Simulation summary

Task: estimate the r²SCAN result for Ta₂WN₃ [#189].
Answer: enthalpy of formation -1.00 eV atom⁻¹

Q: What does MACE-MPA-0 (machine-learned potential) give for MoMnNi2 [Pmmm] (remark: not the ground state)?
A: The enthalpy of formation is -0.01 eV atom⁻¹.

Task: estimate the PBE result for Pt₃Hg₃Sn₂ [#6] (remark: doubtful: it includes the strain energy of another functional's geometry).
Answer: enthalpy of formation -0.14 eV atom⁻¹

Q: What does LDA give for InAlO₃ [#160] (remark: doubtful: it includes the strain energy of another functional's geometry)?
A: The enthalpy of formation is -2.21 eV atom⁻¹.

Q: What does PBE+D4 give for InGa₃Se₂S₂ [#156] (remark: doubtful: it includes the strain energy of another functional's geometry)?
A: The enthalpy of formation is -0.61 eV atom⁻¹.

Task: estimate the PBE result for ordered W₀.₅Mo₀.₅O₃ [#225].
Answer: enthalpy of formation -1.97 eV atom⁻¹

Task: estimate the PBE result for Cd2BiAsTe6 [P31m].
Answer: enthalpy of formation -0.06 eV atom⁻¹

Q: What does SevenNet-0 (machine-learned potential) give for CsRbGe2Br6 [P4/mmm]?
A: The enthalpy of formation is -1.21 eV atom⁻¹.

Q: What does PET-OMat-S (machine-learned potential) give for SnZn₂SeTe₂ [#156] (remark: doubtful: it includes the strain energy of another functional's geometry)?
A: The enthalpy of formation is -0.26 eV atom⁻¹.

Q: What does PBE give for CaZrMn₄Si₄ [#12] (remark: doubtful: it includes the strain energy of another functional's geometry)?
A: The enthalpy of formation is -0.49 eV atom⁻¹.

Q: What does PBEsol give for SnReO₅ [#38]?
A: The enthalpy of formation is -1.45 eV atom⁻¹.

Q: What does PBEsol give for CsRbPb₂I₆ [#123]?
A: The enthalpy of formation is -1.15 eV atom⁻¹.

Q: What does MS2 give for TlInV2O6 [R-3] (R-3 order with 0% unlike pairs) (remark: doubtful: it includes the strain energy of another functional's geometry)?
A: The enthalpy of formation is -1.62 eV atom⁻¹.

Q: What does optB86b-vdW give for PbZnS₂ [#187] (remark: doubtful: it includes the strain energy of another functional's geometry)?
A: The enthalpy of formation is -0.50 eV atom⁻¹.

Q: What does PBE+U give for orthorhombic BiCrO₃?
A: The enthalpy of formation is -1.99 eV atom⁻¹.

Q: What does PBE give for ScAlSi₂O₇ [#5]?
A: The enthalpy of formation is -3.00 eV atom⁻¹.

Task: estimate the PBE+U result for Ba₃TiCr₂O₉ [#194].
Answer: enthalpy of formation -2.90 eV atom⁻¹

Q: What does SCAN give for LiNbO3-type MgSiO₃ (remark: doubtful: it includes the strain energy of another functional's geometry)?
A: The enthalpy of formation is -2.95 eV atom⁻¹.
In the lab, MgSiO3 (enstatite, Pbca) shows a formation enthalpy of -1545.6 kJ/mol (298.15 K).

Q: What does PET-MAD-S 1.6 (machine-learned potential) give for Nb4AsP3 [Cc] (Cc order with 38% unlike pairs)?
A: The enthalpy of formation is -1.03 eV atom⁻¹.

Task: estimate the MACE-MPA-0 (machine-learned potential) result for TaRu₂Co₃ [#156].
Answer: enthalpy of formation 0.17 eV atom⁻¹

Task: estimate the PBE result for AuAg2In [Fm-3m].
Answer: enthalpy of formation -0.05 eV atom⁻¹

Q: What does r²SCAN give for BaMg2Bi2 [P-3m1]?
A: The enthalpy of formation is -0.80 eV atom⁻¹.

Task: estimate the PET-MAD-S 1.6 (machine-learned potential) result for Cd3Zn3C2S2 [Cmm2].
Answer: enthalpy of formation 0.21 eV atom⁻¹

Task: estimate the MACE-MPA-0 (machine-learned potential) result for Mg₂LiPd₃In₂ [#115].
Answer: enthalpy of formation -0.60 eV atom⁻¹